RPBE ΔSCF on r²SCAN+rVV10 geometries run on adsorbate-free Mo(110), surface Mo atom (bonded to 10 Mo, and to O of the adsorbate; level with the adsorbate-free surface's top heavy atom; one of 2 alike) beside reacted SO2 (split into 2 × O (on Mo) and S (on Mo)), θ = 0.89 nm⁻² (remark: other products may be lower) finished: core-level Mo 3d5/2 binding energy (from the Fermi level, calibrated to one measured line) = 227.85 eV, core-level Mo 3d5/2 binding-energy shift (relative to the substrate's own line) = -0.05 eV
rev-vdW-DF2 run on hydroxylated α-Al2O3(0001), with 15.3 bridging OH per nm², band of the antisymmetric Al-O stretch of O bonded to two Al and Hf (mixed with the skeletal bend at Al bonded to six O; antisymmetric Al-O stretch of OH bonded to two Al; one mode per cell) at the reacting site after the step O-H* + Hf(OMe)4 → O-Hf(OMe)3* + MeOH, 1.4 nm² cell (remark: such values missed their lab check in r2SCAN+rVV10; the product may have lower forms; less sure, as it couples to atoms that were held) finished: harmonic wavenumber = 619 cm-1
HISS + one-dimensional multiphonon theory with HSE06 coupling run on 4H-SiC (P63mc), Sc on Si's site next to interstitial C, on the quasi-cubic site of Si, net spin 0 μB at charge +3 and 1 μB at charge +2 (remark: the same atoms are lower as another defect; one charge is never the lowest (negative U); an unsure charge correction; the repulsion is overstated; such values missed their lab check badly, and real capture can be far faster) finished: direct multiphonon capture cross-section at 300 K (hole capture at charge +2) = 2.7e-20 cm²
DFT-HSE06 run on anatase TiO2 (I41/amd), vanadium dopant on a titanium site, charge -1, spin 1, about C2v symmetry, nucleus: Ti with 6 O at 1.93 to 2.01 Å, 3.0 Å from the atom with the most spin, mean of 2 alike finished: net spin on the atom (in its Voronoi cell) = 0.007 electrons, net s spin on the atom (in its PAW sphere) = 0.001 electrons, net d spin on the atom (in its PAW sphere) = 0.006 electrons
r²SCAN+rVV10 run on Pca2₁ HfO2 with La on 3.12% and P on 3.12% of the cation sites, zero stress, single Hf30LaPO64 SQS, homogeneous polarization switching via Pbcm, O ions crossing the cation planes finished: mean travel of the anions relative to the cations = 0.749 Å, effective charge of an anion over its travel = -2.06 e
HSE06 on r²SCAN geometries run on amorphous InGaZnO_x (In/Ga/Zn molar ratio 10/1/1), O atom (bonded to 4 In; 2.76 Å from the defect) at an O vacancy holding two H (charge +2; as one H on metal and a hydroxyl; the missing O was bonded to 2 Ga and 1 Zn; nearest metals Ga at 1.8 Å, Zn at 1.9 Å, Ga at 2.8 Å, Ga at 3.2 Å and In at 3.5 Å) (remark: such values missed their lab check; a learned potential made the glass) finished: quadrupole coupling C_Q of ¹⁷O = 3.38 MHz
DFT-HSE06 run on AlIn3As4 (P-43m), potassium dopant on an indium site (KIn), ordered compound, μ_i set to the pure elements (remark: not checked against measurements) finished: formation energy with Fermi level in mid gap = 2.93 eV, most stable charge with Fermi level in mid gap = 0.00 e, formation energy with Fermi level at valence band top (charge 0) = 2.93 eV, formation energy with Fermi level at valence band top (charge -1) = 3.50 eV, formation energy with Fermi level at valence band top (charge -2) = 4.24 eV
ωB97M-V/SMD//B3LYP-D4 run on fourth intermediate in the aqueous cleavage of the Si-N bond of SiF3-N(SiH3)2 (a cluster model of silicon nitride) by H3PO4, 2 further explicit waters, etchant at 1 mol/L, associative path; at this point: adduct finished: Si-N Wiberg bond order (bond to the leaving group) = 0.41, intrinsic atomic orbital charge on the central Si = 1.92 e, intrinsic atomic orbital charge on the leaving N = -1.09 e
optB88-vdW//rev-vdW-DF2 run on reaction Rh(MeCp)(chd)* → Rh(chd)* + (MeCp)* on Rh(211) precovered with 1.7 (MeCp) per nm², 1.78 nm² cell, chd: 1,3-cyclohexadiene (remark: the same calculation in rev-vdW-DF2 missed its lab check on clean surfaces' barriers; the layer has a lower arrangement that the search missed; the barrier may be far too high, as the top wasn't joined to the reactant; no saddle, as the path falls straight to the products) finished: energy of the proposed path's top relative to the gas-phase reactant = -2.24 eV
DFT-HSE06 run on a Si vacancy near the interface of Si3N4 on Si(111), 1.7 Å into the Si from interface 1, at a site bonded to 4 Si (remark: one site in one model; one charge is only metastable; this method missed its lab check; includes rebonding) finished: vertical level above valence band of Si (charge -1 to -2) = 1.50 eV, relaxation energy after the vertical transition (charge -1 to -2) = 0.33 eV, vertical level above valence band of Si (charge -2 to -1) = 0.90 eV, relaxation energy after the vertical transition (charge -2 to -1) = 0.27 eV, mass-weighted displacement ΔQ between the charge states (-1/-2) = 2.6 amu^½ Å
r²SCAN+rVV10 run on OH-covered a-SiO2 with 4.1 OH sites per nm², reaction O-H* + O-Zr(OH)3* → (O)2Zr(OH)2* + H2O (condensation; following O-H* + ZrCl4 → O-ZrCl3* + HCl and then O-ZrCl3* + H2O → O-ZrCl2(OH)* + HCl and then O-ZrCl2(OH)* + H2O → O-ZrCl(OH)2* + HCl and then O-ZrCl(OH)2* + H2O → O-Zr(OH)3* + HCl; the grafted Zr is bonded to one O and one OH of the surface), slab area 1.45 nm² per cell (remark: one patch of a glass that a learned potential made) finished: H-O distance at the transition state (a bond that the reaction forms) = 1.17 Å, Zr-O distance at the transition state (a bond that the reaction forms) = 2.59 Å, O-H distance at the transition state (a bond that the reaction breaks) = 1.25 Å, Zr-O distance at the transition state (a bond that the reaction breaks) = 2.16 Å, lower bound on the transition state's imaginary frequency = 544 cm-1
r²SCAN+rVV10 run on a shorted capacitor of polar (Pca21) Hf0.5Zr0.5O2 (001) between Hf(0001) electrodes, 8 cation planes thick, ordered alloy, hcp Hf strained to fit the film, abrupt single-domain model, polarization counted from cubic fluorite, polarized from bottom to top, with one O moved from the film's outermost layer into the electrode at the top interface, one per 79 Å², neutral cell (remark: not checked against measurements; the electrode is strained by up to 5.1%) finished: number of electrons that the defect gives the bottom electrode's own atoms (Bader) = -0.06, number of electrons that the defect gives the top electrode's own atoms (Bader) = -0.94, Bader charge of the moved O = -1.48 e, depth of the moved O past the electrode's first metal plane = 1.14 Å
DFT-r2SCAN run on bare bixbyite In2O3(111), recoil ejection of In from the surface, kick 25° from the outward normal at a random open azimuth to the In atom, which has 5 In-O bonds to the surface and lies 0.87 Å below the highest atom, 1.78 nm² cell at 0 K finished: mean length of its In-O bonds to the surface (before the kick) = 2.17 Å, Bader charge of the kicked In (before the kick) = 1.88 e, mean Bader charge of the O bonded to it (before the kick) = -1.25 e
ωB97M-V//r²SCAN+rVV10 run on six-coordinate site of α-AlF3(01-12), reaction Al(N2H4)* + N2H4(g) → Al(N2H4)2* at a top Al atom (originally bonded to 6 F), 1.92 nm^2 surface supercell (remark: not checked against measurements; a state may be metastable) finished: reaction energy of the ligand's uptake = 0.11 eV
DFT-r2SCAN run on Ba-doped tetragonal (P42/nmc) Hf0.5Zr0.5O2 with Ba on 6.25% of cation sites and compensating vacancies on 3.12% of O sites, epitaxial constraint: polar phase (111), biaxial strain 0%, orientation of lowest energy for this phase, 1 SQS, Hf15Zr15Ba2O62 (remark: not checked against measurements; the tetragonal cell is distorted, and is tetragonal only on average) finished: mean optical permittivity = 4.80
HSE06 on r²SCAN geometries run on amorphous Ga-Zn-O with Ga:Zn = 5:1, O atom (bonded to 3 Ga at 1.86 to 1.96 Å) (the 3rd highest in coupling of 3 such), pristine structure from quench run 8 (remark: such values missed their lab check; a learned potential made the glass) finished: quadrupole coupling C_Q of ¹⁷O = 3.68 MHz
DFT-HSE06 run on wurtzite AlN, lithium-gallium pair (LiAl–GaAl), charge 0, spin 1, about Cs symmetry, nucleus: Ga with 4 N at 1.92 to 1.95 Å, part of the defect, 3.17 Å from the atom with the most spin finished: quadrupole coupling eQVzz/h of ⁶⁹Ga = 12.8 MHz, field-gradient asymmetry η = 0.28, net spin on the atom (in its Voronoi cell) = -0.005 electrons, net s spin on the atom (in its PAW sphere) = -0.005 electrons, net p spin on the atom (in its PAW sphere) = -0.010 electrons, net d spin on the atom (in its PAW sphere) = 0.010 electrons
rev-vdW-DF2 on r²SCAN+rVV10 geometries run on amorphous SiC:H with a hydrogen content of 42 at.% (simulation cell Si40C44H60), reaction Si-CH3 + HBr → Si-Br + CH4 of one molecule with one Si-CH3 bond, at a representative 1.86 Å Si–C bond, with the attacked Si coordinated by 4 C, and the leaving C by 3 H and 1 Si at 107°, 113° and 114° to that bond (remark: barely checked against measurements; the glass is a bond-switching model; probably about 0.2 eV too low, to judge by coupled cluster on molecules; the highest of 2 saddles) finished: transition-state energy (relative to the free gas and the empty glass) = 1.52 eV, activation barrier (from the molecule's lowest state beside the bond) = 1.37 eV
DFT-PBEsol run on diffusion of the interstitial O along the coincidence interface of C54 TiSi2(001) with bcc Ta(110), matched at 6:15 surface cells, rotated by 10.7°, Ta strained by 1.6% and 0.2%, with a the shortest axis and c the longest (remark: the same calculation in r2SCAN missed its lab check; an idealized interface; the defect probably lies lower away from the interface) finished: segregation energy from the same defect in bulk TiSi2 (negative if bound) = -2.71 eV
r²SCAN molecular dynamics run on initially bare TiN(100), then modified (N replaced by 2 O: 8.4 per nm²), recoil ejection of TiO from the surface, kick along the outward normal to the group TiO as a whole with ligands that it shared with its neighbours, which has 1 Ti-N, 3 Ti-O and 2 O-Ti bonds to the surface and whose Ti lies 2.55 Å below the highest atom, 0.71 nm² cell at 0 K, one trajectory after a recoil of 12.57 eV finished: force pulling the TiO back (at 8.77 fs) = 2.89 eV/Å, force pulling the TiO back (at 18.26 fs) = 4.66 eV/Å, force pulling the TiO back (at 28.79 fs) = 4.97 eV/Å, force pulling the TiO back (at 41.56 fs) = 3.93 eV/Å, force pulling the TiO back (at 54.63 fs) = 2.92 eV/Å, force pulling the TiO back (at 74.28 fs) = 1.46 eV/Å
DFT-r2SCAN run on cubic Y2O3 (Ia-3), Ge on Y's site next to interstitial H, charge 0, C1 symmetry, local vibrational mode: the 2nd highest of 3, a bend or wag of H across its bond to O finished: harmonic wavenumber = 894 cm-1, harmonic wavenumber (D in place of the defect's H) = 652 cm-1, harmonic wavenumber (¹⁸O in place of ¹⁶O at an O 1.00 Å from the defect's H) = 892 cm-1
r²SCAN+rVV10 run on amorphous silicon nitride with excess silicon and 13 at.% incorporated H (SiN:H, simulated as Si52N56H16), reaction Si-H + HBr → Si-Br + H2 of one molecule with one Si-H bond, attacked site SiH_1N_2Si_1, representative 1.48 Å bond, leaving H bound to 1 Si (remark: the glass is a bond-switching model; other bonds change too; the molecule is no longer intact at the start) finished: zero-point correction to the energy of the molecule beside the bond before it reacts (relative to the free gas and the empty glass) = 0.15 eV
r²SCAN on HSE06 geometries run on zinc-blende GaAs (F-43m), hafnium dopant on a gallium site (HfGa), charge 0, spin 1/2, about D2 symmetry, nucleus: As with 3 Ga at 2.45 to 2.46 Å and 1 Hf at 2.58 Å, 2.58 Å from the atom with the most spin, mean of 4 alike (remark: another electronic state than HSE06's; the isotropic part lacks core polarization; in a test radical the isotropic part was over 25% off the all-electron value) finished: isotropic ⁷⁵As hyperfine coupling a = -35.0 MHz, axial ⁷⁵As hyperfine coupling b (A∥ = a + 2b) = 2.27 MHz
PBEsol on r²SCAN geometries run on NbSi2 (P6222), chromium dopant on a silicon site (CrSi) (remark: not checked against measurements) finished: solution energy (against bulk Cr and bulk Si) = 2.33 eV
r²SCAN-D4//ωB97X-D3(BJ) run on reactant complex of the gas-phase reaction Ru(acac)2(CO) + C6H5OH → RuH(OC6H5)(acac)2(CO), singlet; second reactant: a molecular model of a phenolic hydroxyl; surface modeled: an oxidised carbon mask, or a resist; acac: acetylacetonate (remark: not checked against measurements) finished: enthalpy at 298 K relative to the separated reactants = -78.8 kJ/mol
rev-vdW-DF2 run on CH2 adsorbed on Ru(0001) precovered with 5.9 Cl per nm², 1.02 nm² cell finished: net Bader charge on the adsorbate = -0.38 e, work function change on adsorption = -0.10 eV, highest harmonic wavenumber of the adsorbate = 2958 cm-1
DFT-r2SCAN run on monoclinic Ga2O3, sulfur-iron pair (SO–FeGa), most stable geometry for each charge state (remark: not checked against measurements) finished: relaxation volume (charge +2, Fermi level at the valence band top) = 11.7 Å³, relaxation volume (charge +2, Fermi level at the conduction band bottom) = 26.1 Å³
DFT-r2SCAN run on amorphous InGaZnO_x (In/Ga/Zn molar ratio 2/1/3), Zn atom (bonded to 4 O at 1.92 to 2.06 Å), pristine structure from quench run 4 (remark: such values missed their lab check; a learned potential made the glass) finished: quadrupole coupling C_Q of ⁶⁷Zn = 13.0 MHz, field-gradient asymmetry η = 0.14
RPBE on rescaled r²SCAN geometries run on RhAl (Pm-3m), P trapped at a vacancy of Al, P next to 8 Rh and 6 Al, including the vacancy's formation, P taken from PH3 with release of H2, removed Al referred to the pure element (remark: not checked against measurements) finished: solution energy (without zero-point energy) = 2.67 eV, solution energy (with zero-point energy from r2SCAN) = 2.48 eV
harmonic transition-state theory on r²SCAN+rVV10//rev-vdW-DF2 run on splitting of adsorbed SiH3N(C(CH3)(NCH3))(CH3) into surface-bound SiH3 and N,N'-dimethylacetamidinate fragments on the (111) face of nickel, Me-amd: N,N'-dimethylacetamidinate (remark: the same calculation in rev-vdW-DF2 missed its lab check on barriers; it probably has a faster way to split; only an estimate, as no saddle converged; a reactant or product has no intact minimum) finished: log10 of the backward rate constant in s⁻¹ (300 °C, per site at unit coverages) = -11.5
r²SCAN+rVV10 run on short-circuited Pt(111)/Hf0.5Zr0.5O2(111)/Pt(111) capacitor with the film in the ferroelectric Pca2_1 phase, 6 cation planes thick, ordered alloy, fcc Pt strained to fit the film, abrupt single-domain model, polarization counted from cubic fluorite, with 1 O added for each outermost cation at its top interface, polarized toward the top interface, at the interface that the polarization points away from (remark: not checked against measurements; an electrode reconstructed) finished: areal density of contacts from the film's Zr to the electrode's Pt = 8.8 per nm², shortest length of contacts from the film's Zr to the electrode's Pt = 3.11 Å, mean length of contacts from the film's Zr to the electrode's Pt = 3.33 Å
optB88-vdW//rev-vdW-DF2 run on decomposition of surface-bound SiIOH to surface-bound OH and SiI on silicon-terminated Mo5Si3(110) (remark: the same calculation in rev-vdW-DF2 missed its lab check; the barrier may be too low, as DFT didn't follow the whole path) finished: activation barrier from the adsorbed reactant = 0.84 eV